Calculated properties

NiCo₂Cl₆ (No. 164) by r²SCAN+U (remark: the magnetic order is undecided) => magnetic moment per atom 0.22 Bohr magnetons per atom
Cu₂FeGaS₄ (No. 17) by r²SCAN => ρ 4.31 g/cm3, energy relative to competing phases 7 meV/atom, cohesive energy (E_coh) 4.01 eV per atom
SrYbGa4 (P6/mmm) by r²SCAN => average volume per atom 23.5 Å3/atom
Y(NH₂)Te (No. 62) by r²SCAN+rVV10 => ΔEf -1.04 eV per atom
PbCd₄HfO₈ (No. 10) by r²SCAN => average volume per atom 13.1 Å3/atom
EuIn₂ (No. 65) by GGA-PBE => ρ 7.52 g/cm3, energy relative to competing phases 103 meV/atom, cohesive energy (E_coh) 2.59 eV per atom, D(EF) 0.83 per eV per atom
CuMnF₄ (No. 4) by r²SCAN+U => theoretical energy gap 1.32 eV
Cs2InAlF6 (Fm-3m) by HSE => theoretical energy gap 5.50 eV
CsMgFeF6 (Imma) by r²SCAN+U => site magnetic moment (max.) 4.08 μB, volume magnetization μ0M 0.00 T, E(lowest non-FM order) − E(FM) -32.1 meV per magnetic atom
Li₂AgTaTe₄ (No. 23) by r²SCAN+rVV10 => ΔEf -0.56 eV per atom
Ba₂BiAt (No. 227) by r²SCAN+rVV10 => theoretical energy gap 1.05 eV
YNiGa (No. 62) by r²SCAN => ΔEf -0.66 eV per atom